DFT results

HSE run on KI₃Br₃ (#1) finished: calculated lowest direct bandgap = 2.41 eV
a calculation of effective masses (r²SCAN on HSE06's structure, without spin-orbit coupling) run on In₅Cr₃O₁₂ (#199) finished: average hole effective mass = 32.34 m_e, hole effective mass in the lightest direction = 32.34 m_e, largest principal effective mass of holes = 32.34 m_e, hole density-of-states effective mass = 15.71 m_e, separation ΔE between the top valence band and the next lower band at the hole band edge = 0.10 eV, minimum VB1–VB2 splitting over states near the VBM = 0.00 eV
r²SCAN+rVV10 run on K₃BN₂ (#166) finished: volume per atom = 18.2 Å³ per atom
r²SCAN run on NaLa5Ti5O18 (R3) finished: B0 = 169 GPa
r²SCAN+rVV10 run on Tl₃SbS₃ (#160) finished: frequency of the softest optical mode at the Brillouin-zone center = 21 cm-1, maximum zone-center phonon frequency with LO-TO splitting = 316 cm-1
r²SCAN run on BaCu₂O₂ (#69) finished: conduction-band effective mass = 0.33 m_e
r²SCAN run on Sr2SnO4 (Cmce) finished: total magnetic moment per atom = 0.00 Bohr magnetons per atom
r²SCAN+rVV10 run on NaTlCl₃ (#146) finished: frequency of the softest optical mode at the Brillouin-zone center = 41 cm-1, maximum zone-center phonon frequency with LO-TO splitting = 268 cm-1, dielectric factor 1/ε∞ − 1/ε0 in the Fröhlich coupling = 0.189